Computed values

With GW (G0W0 from PBE), we obtain for ScB2N3 in P3m1 a computed bandgap of 2.34 eV.